Computed values

| Crystal | Symmetry | System | Method | Result |
|---|---|---|---|---|
| Sr2ZrPbO6 | P4/m | - | DFT-PBEsol | hole effective mass (harmonic mean over directions) 1.152 m₀ |
| Ta5Pt3Si8 | Pm | +0.75% (001) biaxial strain | DFT-PBEsol | atomic volume 15 Å³/atom |